Simulation summary

Calculations on a Si dangling bond back-bonded to three O atoms near the SiO₂/Si(110) interface (4.3 Å into the amorphous SiO2 from interface 2, total charge 0, reaction: Si• + H2 → Si-H + H) with DFT (r2SCAN) (remark: one path at one site in one model; the products have a lower arrangement; the same calculation in HSE06 missed its lab check) yield a reverse activation energy of 0.05 eV. Calculations on a dangling bond of Si3≡Si• type near the Si(001)/Al₂O₃ interface (0.9 Å into the Si from interface 1, the upper (001) face of Si against Al2O3, total charge +1, reaction: Si-H + H on an anion → bare Si + H2) with DFT (r2SCAN) (remark: one path at one site in one model; the end is hardly a minimum; the same calculation in HSE06 missed its lab check) yield a reverse activation energy of 0.01 eV and an energy of the final state relative to the initial state of 1.80 eV. Calculations on an O vacancy in the interfacial region of orthorhombic Hf₀.₅Zr₀.₅O₂(100) on amorphous SiO₂ (5.0 Å into the amorphous SiO2 from interface 1, total charge +1, reaction: Si-H-Si → Si-Si + H on a nearby anion) with DFT (r2SCAN) (remark: one path at one site in one model; the end differs between HSE06 and r2SCAN; not checked against measurements) yield a reverse activation energy of 0.31 eV and an energy of the final state relative to the initial state of 1.23 eV. Calculations on the etch step *Al + *OH + HBr(g) → *Al-Br + H2O(g) (HBr turning OH into H2O) on AlN(0001) with 75% of the top-layer Al atoms terminated by OH and 25% by H₂O (1.00 nm² cell) with r2SCAN+rVV10 (remark: not checked against measurements; a higher saddle may lie on the way; other bonds change too; the polar slab has an unscreened field; the saddle covers only a later part of the step; the saddle covers only part of the step; the saddle may be that of another motion; the surface is metastable, as it has a lower form) yield a reverse barrier height measured from the adsorbed product state of 0.07 eV. With HSE06-D3(BJ)//r2SCAN+rVV10, we obtain for the etch step (*O)2ZrF2 + HF(g) + H2O(g) → (*O)ZrF3···*OH + H2O(g) (HF adding across the Zr-O back bond, with H2O as the proton's relay; once the site has reacted with 1 HF; Zr in place of the reacting Si atom; the site also has a dative bond to *OH) on single-silanol-terminated (101) surface of α-cristobalite SiO₂ with a hydroxyl density of 4.9 nm⁻² (1.63 nm² cell) (remark: r2SCAN+rVV10 missed its lab check on barriers; the product is barely a minimum) a reverse barrier height measured from the adsorbed product state of 0.05 eV. With RPBE, we obtain for an As dangling bond (backed by one Al, one Ga and one In) near the interface of Al2O3 on As-terminated In0.5Ga0.5As(001) (1.1 Å into the In0.5Ga0.5As from interface 1, the upper As-terminated (001) face of In0.5Ga0.5As against Al2O3, total charge 0, reaction: As-H → bare As + H on a nearby anion) (remark: one path at one site in one model; the end is hardly a minimum; not checked against measurements) a reverse activation energy of 0.00 eV and an energy of the final state relative to the initial state of 0.80 eV. With RPBE, we obtain for an O vacancy near the interface of SiO₂ on Si-strained Si₀.₅Ge₀.₅(001) (0.9 Å into the Si0.5Ge0.5 from interface 1, total charge 0, reaction: Si-Si + H2 → Si-H + H-Si) (remark: one path at one site in one model; not checked against measurements) a reverse activation energy of 1.77 eV. With ωB97M-V//r2SCAN+rVV10, we obtain for the etch step (*Ge)2(*SiH)SiF + HF(g) + H2O(g) → (*Ge)(*SiH)SiF2 + *GeH + H2O(g) (HF breaking the Si-Ge back bond, with H2O as the proton's relay; Ge in place of two of the site's Si neighbours) on dimer-reconstructed Si(100)-(2×1) surface with each dimer atom capped by one H (1.18 nm² cell) (remark: r2SCAN+rVV10 missed its lab check on barriers; a higher saddle may lie on the way; the saddle covers only a later part of the step; the saddle covers only part of the step) an Ea,rev (from the adsorbed products) of 1.49 eV. Calculations on a regular O atom near the interface of amorphous SiO2 on β-Ga2O3(-201) (1.3 Å into the amorphous SiO2 from interface 2, total charge +1, reaction: among the atoms of O-H, a step that breaks Ga-O, Ga-O and O-H and forms O-H) with hybrid DFT (HSE06) (remark: one path at one site in one model; a more direct path may be much lower; the products have a lower arrangement; not checked against measurements) yield a reverse activation energy of 0.13 eV. Calculations on near-interface regular Ge-Ge bond in GeO₂ on Ge(001) (1.1 Å into the Ge from interface 1, total charge 0, reaction: Ge-Ge + H2 → Ge-H + H-Ge) with RPBE (remark: one path at one site in one model; not checked against measurements) yield a reverse activation energy of 1.41 eV. With hybrid DFT (HSE06), we obtain for an N dangling bond (backed by two Si) near the interface of Si₄O₅N₂ on Si(001) (4.6 Å into the amorphous Si4O5N2 from interface 2, total charge 0, reaction: N• + H2 → N-H + H) (remark: one path at one site in one model; not checked against measurements) a reverse activation energy of 0.79 eV. With r2SCAN+rVV10, we obtain for the reaction SiMe3(NMe2) → SiMe3* + NMe2* (dissociative adsorption) on bare Au(111) (1.16 nm² cell) (remark: this method missed its lab check on barriers; a structure isn't fully relaxed) a reverse activation energy of 0.55 eV. Calculations on an N dangling bond (backed by two Ga and one Al) near the interface of Al2O3 on Al0.25Ga0.75N(0001) (1.1 Å into the Al0.25Ga0.75N from interface 2, the N face, (000-1), of Al0.25Ga0.75N against Al2O3, total charge 0, reaction: N• + H2 → N-H + H) with RPBE (remark: one path at one site in one model; a doubtful saddle; no saddle lies above both ends; not checked against measurements) yield a reverse activation energy of 0.61 eV. Calculations on a Ge dangling bond (backed by two Ge and one O) near the interface of Al2O3 on Ge(001) (0.3 Å into the Ge from interface 2, the lower (001) face of Ge against Al2O3, total charge +1, reaction: Ge-H + H on an anion → bare Ge + H2) with hybrid DFT (HSE06) (remark: one path at one site in one model; the atom ends bonded to another, not bare; not checked against measurements) yield a reverse activation energy of 0.20 eV and an energy of the final state relative to the initial state of 1.20 eV. With HSE06-D3(BJ)//r2SCAN+rVV10 with a ωB97M-V cluster correction, we obtain for the etch step (*C)3Si(OH) + H2O(g) → (*C)2Si(OH)2 + *CH (H2O breaking the Si-C back bond) on (0001)-oriented 4H-SiC whose topmost Si atoms each carry one OH (0.98 nm² cell) (remark: r2SCAN+rVV10 missed its lab check on barriers; a higher saddle may lie on the way; on the hexagonally stacked one of this polytype's two terraces; the saddle covers only a later part of the step; the saddle covers only part of the step) a reverse activation energy of 1.19 eV. With hybrid DFT (HSE06), we obtain for V_O near the a-Al₂O₃/a-InGa₃Zn₂O₈ interface (5.1 Å into the amorphous Al2O3 from interface 2, total charge +1, reaction: H in the O vacancy → the vacancy + H on a nearby anion) (remark: one path at one site in one model; the products have a lower arrangement; not checked against measurements) a reverse activation energy of 0.25 eV and an energy of the final state relative to the initial state of 1.65 eV. With HISS, we obtain for a Si dangling bond (backed by two Ge and one O) near the interface of HfO2/SiO2 on Si0.75Ge0.25(001) strained to Si (0.4 Å into the Si0.75Ge0.25 from interface 4, the lower (001) face of Si0.75Ge0.25 against SiO2, total charge 0, reaction: Si-F + H2O → Si-OH + HF) (remark: one path at one site in one model; not checked against measurements) a reverse activation energy of 0.42 eV. Calculations on the reaction H2(g) → H* + H* (dissociative adsorption) at the two atoms of one dimer (bare As and bare As) on adsorbate-free c(4×4)β GaAs(001) (the dimer is the middle one of its block, 1.28 nm² cell) with rev-vdW-DF2//r2SCAN+rVV10 (remark: r2SCAN+rVV10 missed its lab check on barriers; other bonds change too) yield a reverse activation energy of 0.84 eV. Calculations on the reaction O-H* + HfCl4 → O-HfCl3* + HCl (first ligand exchange) on OH-covered bixbyite Y₂O₃(111), bridging OH site density 3.1 per nm² (1.94 nm² cell) with RPBE//r2SCAN+rVV10 (remark: r2SCAN+rVV10 missed its lab check on barriers; a barrierless path may exist; a lower path may exist; other bonds change too; the saddle may be that of another motion) yield an activation energy of the reverse reaction starting from the adsorbed products of 0.06 eV and an overall reaction barrier, maximum energy rise from any state to a subsequent state, including product desorption of 1.33 eV. Calculations on the ligand transfer Cl* + CH3COOH → CH3COO* + HCl, which hands CH3COO to a top Hf atom (originally bonded to 4 O and 3 Cl) on Cl-terminated (1̄11) surface of monoclinic HfO₂ with 9.2 Cl atoms per nm² (1.31 nm² cell) with RPBE//r2SCAN+rVV10 (remark: r2SCAN+rVV10 missed its lab check on barriers; a far lower form of the product probably exists; includes the strain of a crowded layer) yield an Ea,rev (from the adsorbed products) of 0.62 eV. With hybrid DFT (HSE06), we obtain for vacant O site near the boundary between non-crystalline SiO₂ and non-crystalline InGaZnO₄ (model 2) (1.8 Å into the amorphous SiO2 from interface 1, total charge +1, reaction: among the atoms of Si-H-Si, a step that breaks In-O, In-O, Zn-O, O-Si and Si-H and forms In-O, In-O, Si-Si and O-H) (remark: one path at one site in one model; a more direct path may be much lower; more than one step, with one saddle converged; the products have a lower arrangement; not checked against measurements) a reverse activation energy of 1.71 eV. Calculations on a C dangling bond on a top-layer C_Si antisite back-bonded to three C atoms near the polar-face SiO₂/4H-SiC interface (model 4) (0.9 Å into the 4H-SiC from interface 1, the Si face, (0001), of 4H-SiC against SiO2, total charge +1, reaction: C-H → bare C + H in a nearby bond) with DFT (r2SCAN) (remark: one path at one site in one model; the bonds that change differ from those named; the same calculation in HSE06 missed its lab check) yield a reverse activation energy of 0.13 eV. With HSE06-D3(BJ)//r2SCAN+rVV10, we obtain for the etch step (*Si)GeF3 + *Si-F → *Si + *Si + GeF4(g) (GeF4 leaving, with a neighbour's F; once the site has reacted with 2 F2) on Si₀.₅Ge₀.₅(100)-(2×1) with one F per dimer atom (at a site where one Ge atom starts bonded to F at 1.70, F at 1.74, F at 1.75, Si at 2.38 Å, 1.22 nm² cell) (remark: r2SCAN+rVV10 missed its lab check on barriers; a higher saddle may lie on the way; a lower path may exist; one random arrangement of the alloy; other bonds change too; the saddle covers only a later part of the step; the saddle covers only part of the step) a reverse activation barrier relative to an intermediate of 0.87 eV. Calculations on regular Hf-O bonding site near the all-amorphous interface of HfO₂ on In₂O₃ (2.0 Å into the amorphous HfO2 from interface 1, total charge 0, reaction: Hf-O + H2 → Hf-H + H-O) with RPBE (remark: one path at one site in one model; an end point may not be fully relaxed; the path dips below its end; the products have a lower arrangement; not checked against measurements) yield a reverse activation energy of 0.58 eV and an energy of the final state relative to the initial state of 1.04 eV. Calculations on an N dangling bond (backed by three Ga) near the interface of Si3N4 on the polar faces of GaN (1.0 Å into the GaN from interface 2, the N face, (000-1), of GaN against Si3N4, total charge +1, reaction: N-H + H on an anion → bare N + H2) with hybrid DFT (HSE06) (remark: one path at one site in one model; the bonds that change differ from those named; the end was held apart, and is no minimum; the H2 is bound to the site; a doubtful saddle; no saddle lies above both ends; more than one step, with one saddle converged; a lower spin state wasn't relaxed; not checked against measurements) yield a reverse activation energy of 0.00 eV. Calculations on a regular O atom near the interface of HfO2/SiO2 on Si(001) (1.3 Å into the amorphous SiO2 from interface 1, the upper (001) face of Si against SiO2, total charge +1, reaction: H in a bond of the channel → H on the interface's O) with DFT (r2SCAN) (remark: one path at one site in one model; not checked against measurements) yield a reverse activation energy of 1.34 eV. Calculations on the etch step *In + *OH + HBr(g) → *In-Br + H2O(g) (HBr turning OH into H2O, with its Br going to In; once the site has reacted with 1 HBr) on clean surface of amorphous InGaZnO₄ (1.16 nm² cell) with HSE06-D3(BJ)//r2SCAN+rVV10 (remark: not checked against measurements; one patch of a glass that a learned potential made; other bonds change too; the reference surface relaxed to a lower form) yield an Ea,rev (from the adsorbed products) of 1.43 eV and an overall activation energy with desorption included, taken as the largest climb from any state to a later one of 1.24 eV. Calculations on normal O site near the interface of an amorphous HfO₂ film on amorphous InGa₃Zn₂O₈ (2.0 Å into the amorphous HfO2 from interface 1, total charge +1, reaction: O-H → H on another O, sought towards the channel's middle) with hybrid DFT (HSE06) (remark: one path at one site in one model; the products have a lower arrangement; not checked against measurements) yield a reverse activation energy of 0.92 eV. With DFT (r2SCAN), we obtain for an ordinary bond between two Si atoms near the boundary between SiO₂ and Si₀.₇₅Ge₀.₂₅(001) epitaxially strained to Si (1.6 Å into the Si0.75Ge0.25 from interface 1, total charge 0, reaction: Si-Si + NH3 → Si-NH2 + H-Si) (remark: one path at one site in one model; not checked against measurements) a reverse activation energy of 1.71 eV. Calculations on the etch step O2(g) → O (on 1 Ir) + O (on 3 Ir) (O2 breaking its O-O bond) on clean Ir(111) (1.02 nm² cell) with RPBE//r2SCAN+rVV10 (remark: not checked against measurements; its electronic state is in doubt) yield a reverse activation energy of 1.24 eV. Calculations on the etch step CHF3(g) → CF2 (near the surface, with no covalent bond to it) + F (on 1 Sn) + H (on 1 O) (CHF3 breaking its C-F bond) on bare rutile SnO2(110) (1.29 nm² cell) with RPBE//r2SCAN+rVV10 (remark: not checked against measurements; sensitive to the slab's thickness; the product is barely a minimum) yield a reverse activation energy of 0.06 eV. Calculations on the etch step (*N)2(*NH)SiCl + H2O(g) → (*N)2SiCl(OH)···*NH2 (H2O adding across the Si-N back bond (to *NH)) on β-Si₃N₄(0001) slab capped with 6.0 NH₂/nm² and 6.0 NH/nm² (1.50 nm² cell) with rev-vdW-DF2//r2SCAN+rVV10 (remark: r2SCAN+rVV10 missed its lab check on barriers; other bonds change too; the product isn't quite the equation's) yield a reverse activation energy of 2.31 eV.